Calculated properties

r2SCAN+SOC gives ZrAu<sub>3</sub> in Pmmn, #59 (cell chosen so that a < b) (remark: not checked against measurements) a Fermi surface area (both spin channels included) of 20.1 Å⁻², a v<sub>F</sub> (Fermi-surface average) of 5.26 ×10⁵ m/s and an electronic density of states at the Fermi energy, N(E<sub>F</sub>) of 0.468 states/(eV atom).
HSE06 predicts that D019 Ni<sub>3</sub>Sn (remark: not checked against measurements; this method has a lower state, which isn't used) has a Fermi surface area (both spin channels included) of 25.0 Å⁻², a v<sub>F</sub> (Fermi-surface average) of 6.20 ×10⁵ m/s and an electronic density of states at the Fermi energy, N(E<sub>F</sub>) of 0.358 states/(eV atom).
r2SCAN gives W5Si3 in I4/mcm (remark: not checked against measurements) a Fermi surface area (both spin channels included) of 19.5 Å⁻², a v<sub>F</sub> (Fermi-surface average) of 4.32 ×10⁵ m/s and an electronic density of states at the Fermi energy, N(E<sub>F</sub>) of 0.449 states/(eV atom).
TASK gives D022 NbPd<sub>3</sub> (remark: not checked against measurements) a Fermi surface area (both spin channels included) of 23.2 Å⁻², a v<sub>F</sub> (Fermi-surface average) of 5.88 ×10⁵ m/s and an electronic density of states at the Fermi energy, N(E<sub>F</sub>) of 0.446 states/(eV atom).
LAK predicts that C14 ScRu<sub>2</sub> (remark: not checked against measurements) has a Fermi surface area (both spin channels included) of 29.7 Å⁻², a v<sub>F</sub> (Fermi-surface average) of 3.48 ×10⁵ m/s and an electronic density of states at the Fermi energy, N(E<sub>F</sub>) of 1.02 states/(eV atom).
HSE06 predicts that Hf<sub>2</sub>Pd<sub>2</sub>In in P4/mbm, #127 (remark: not checked against measurements; the lattice has imaginary phonons at 295 K in one or more functionals) has a Fermi surface area (both spin channels included) of 18.5 Å⁻², a v<sub>F</sub> (Fermi-surface average) of 6.11 ×10⁵ m/s and an electronic density of states at the Fermi energy, N(E<sub>F</sub>) of 0.413 states/(eV atom).
r2SCAN predicts that alpha-WSi<sub>2</sub> (remark: not checked against measurements) has a Fermi surface area (both spin channels included) of 5.94 Å⁻², a v<sub>F</sub> (Fermi-surface average) of 7.82 ×10⁵ m/s and an electronic density of states at the Fermi energy, N(E<sub>F</sub>) of 0.0640 states/(eV atom).
r2SCAN (VASP) predicts that δ-TiN (remark: not checked against measurements) has a Fermi surface area (both spin channels included) of 50.8 Å⁻², a v<sub>F</sub> (Fermi-surface average) of 7.58 ×10⁵ m/s and an electronic density of states at the Fermi energy, N(E<sub>F</sub>) of 0.407 states/(eV atom).
r2SCAN+SOC predicts that CsCl-type PdCu (remark: not checked against measurements) has a Fermi surface area (both spin channels included) of 30.4 Å⁻², a v<sub>F</sub> (Fermi-surface average) of 7.00 ×10⁵ m/s and an electronic density of states at the Fermi energy, N(E<sub>F</sub>) of 0.604 states/(eV atom).
r2SCAN+SOC predicts that ScGe<sub>2</sub> in Cmcm, #63 (remark: not checked against measurements) has a Fermi surface area (both spin channels included) of 23.7 Å⁻², a v<sub>F</sub> (Fermi-surface average) of 8.18 ×10⁵ m/s and an electronic density of states at the Fermi energy, N(E<sub>F</sub>) of 0.367 states/(eV atom).
r2SCAN (VASP) gives NiAs-type IrSn (remark: not checked against measurements) a Fermi surface area (both spin channels included) of 27.2 Å⁻², a v<sub>F</sub> (Fermi-surface average) of 9.46 ×10⁵ m/s and an electronic density of states at the Fermi energy, N(E<sub>F</sub>) of 0.367 states/(eV atom).
r2SCAN predicts that fcc Ca (remark: not checked against measurements) has a Fermi surface area (both spin channels included) of 24.0 Å⁻², a v<sub>F</sub> (Fermi-surface average) of 5.64 ×10⁵ m/s and an electronic density of states at the Fermi energy, N(E<sub>F</sub>) of 1.27 states/(eV atom).
RPBE gives SrCu2Si2 in I4/mmm (remark: not checked against measurements) a Fermi surface area (both spin channels included) of 23.7 Å⁻², a v<sub>F</sub> (Fermi-surface average) of 8.15 ×10⁵ m/s and an electronic density of states at the Fermi energy, N(E<sub>F</sub>) of 0.331 states/(eV atom).
PBEsol predicts that D019 MoIr<sub>3</sub> (remark: not checked against measurements) has a Fermi surface area (both spin channels included) of 33.6 Å⁻², a v<sub>F</sub> (Fermi-surface average) of 5.67 ×10⁵ m/s and an electronic density of states at the Fermi energy, N(E<sub>F</sub>) of 0.577 states/(eV atom).
TASK predicts that Ti<sub>2</sub>SnC MAX phase in P6<sub>3</sub>/mmc, #194 (remark: not checked against measurements) has a Fermi surface area (both spin channels included) of 23.2 Å⁻², a v<sub>F</sub> (Fermi-surface average) of 6.03 ×10⁵ m/s and an electronic density of states at the Fermi energy, N(E<sub>F</sub>) of 0.395 states/(eV atom).
r2SCAN predicts that Mo<sub>2</sub>CoB<sub>2</sub> in Immm, #71 (remark: not checked against measurements) has a Fermi surface area (both spin channels included) of 29.1 Å⁻², a v<sub>F</sub> (Fermi-surface average) of 3.86 ×10⁵ m/s and an electronic density of states at the Fermi energy, N(E<sub>F</sub>) of 0.535 states/(eV atom).
r2SCAN+SOC gives SrCu<sub>2</sub>Ga in R-3m, #166 (remark: not checked against measurements) a Fermi surface area (both spin channels included) of 24.8 Å⁻², a v<sub>F</sub> (Fermi-surface average) of 8.62 ×10⁵ m/s and an electronic density of states at the Fermi energy, N(E<sub>F</sub>) of 0.472 states/(eV atom).
LAK gives Re<sub>3</sub>N in P-6m2, #187 (remark: not checked against measurements) a Fermi surface area (both spin channels included) of 35.6 Å⁻², a v<sub>F</sub> (Fermi-surface average) of 6.86 ×10⁵ m/s and an electronic density of states at the Fermi energy, N(E<sub>F</sub>) of 0.407 states/(eV atom).
RPBE predicts that B19 AuCd in Pmma (remark: not checked against measurements) has a Fermi surface area (both spin channels included) of 31.6 Å⁻², a v<sub>F</sub> (Fermi-surface average) of 14.2 ×10⁵ m/s and an electronic density of states at the Fermi energy, N(E<sub>F</sub>) of 0.284 states/(eV atom).
TASK predicts that LiCu<sub>2</sub>Ge in Fm-3m, #225 (remark: not checked against measurements) has a Fermi surface area (both spin channels included) of 32.6 Å⁻², a v<sub>F</sub> (Fermi-surface average) of 11.8 ×10⁵ m/s and an electronic density of states at the Fermi energy, N(E<sub>F</sub>) of 0.217 states/(eV atom).
r2SCAN+SOC predicts that Ta2AlC MAX phase in P63/mmc (remark: not checked against measurements) has a Fermi surface area (both spin channels included) of 21.4 Å⁻², a v<sub>F</sub> (Fermi-surface average) of 6.80 ×10⁵ m/s and an electronic density of states at the Fermi energy, N(E<sub>F</sub>) of 0.391 states/(eV atom).
PBEsol gives NiAs-type CuSn in P6<sub>3</sub>/mmc, #194 (remark: not checked against measurements) a Fermi surface area (both spin channels included) of 34.0 Å⁻², a v<sub>F</sub> (Fermi-surface average) of 12.4 ×10⁵ m/s and an electronic density of states at the Fermi energy, N(E<sub>F</sub>) of 0.321 states/(eV atom).
TASK predicts that Ca<sub>2</sub>MgPd<sub>2</sub> in Immm, #71 (remark: not checked against measurements) has a Fermi surface area (both spin channels included) of 21.5 Å⁻², a v<sub>F</sub> (Fermi-surface average) of 8.39 ×10⁵ m/s and an electronic density of states at the Fermi energy, N(E<sub>F</sub>) of 0.383 states/(eV atom).
TASK predicts that beta-MoB in Cmcm, #63 (remark: not checked against measurements) has a Fermi surface area (both spin channels included) of 41.8 Å⁻², a v<sub>F</sub> (Fermi-surface average) of 7.31 ×10⁵ m/s and an electronic density of states at the Fermi energy, N(E<sub>F</sub>) of 0.407 states/(eV atom).